Crystal  Space group  System  Functional  Remark  Substitutional energy [eV]
CaRuPtSi$_2$  #119  $\mathrm{Al_{Si}}$ defect, 1/10 substitution  r2SCAN meta-GGA  -  0.4
delafossite CuAlO$_2$  #166  $\mathrm{Pd_{Cu}}$ defect, 1/16 substitution  HSE06 hybrid DFT  -  0.7
ordered In$_{0.375}$Ga$_{0.625}$N  #8  $\mathrm{Ge_{In}}$ defect (site 2 of 3), 1/6 substitution  MACE-MPA-0 (machine-learned potential)  -  -0.3
Cd4Zn3S7  Imm2  As substituting for S (site 4 of 7), 1 in 14  GAM  doubtful: it includes the strain energy of another functional's geometry  2.4
RbTe  #55  $\mathrm{Ca_{Rb}}$ defect, 1/16 substitution  r2SCAN meta-GGA  -  0.1
In$_2$Ga$_4$Te$_3$S$_3$  -  $\mathrm{I_{Te}}$ defect (next to 3 Ga) in a sheet, 1/9 substitution  HSE06 hybrid DFT  doubtful: it includes the strain energy of another functional's geometry  1.2
Hf$_3$ZrO  #1  $\mathrm{N_{O}}$ defect (next to 5 Hf and 1 Zr), 1/6 substitution  GGA-PBEsol  -  1.5
Ru$_3$Sn$_7$  #229  $\mathrm{Cd_{Ru}}$ defect, 1/12 substitution  r2SCAN meta-GGA  doubtful  1.1
ScAl2CNO  R-3m  As substituting for O, 1 in 8  r2SCAN meta-GGA  -  8.4
MgPdNiO$_4$  #74  $\mathrm{Pt_{Pd}}$ defect, 1/4 substitution  HSE06 hybrid DFT  -  -0.6
TaNi$_3$  #194  $\mathrm{Mo_{Ta}}$ defect, 1/6 substitution  r²SCAN+SOC  -  1.3
Ca$_3$GaO  #221  $\mathrm{In_{Ga}}$ defect, 1/8 substitution  HSE06 hybrid DFT  -  -0.2